Calculated properties

When Co at the Σ7 (321)[$\bar{1}$11] symmetric tilt grain boundary in bcc W (one impurity atom per 0.94 nm²) is calculated with r2SCAN (remark: this method missed its lab check), the minimum segregation energy over all sites, relative to a substitutional site in bulk W (negative if bound) is -1.01 eV.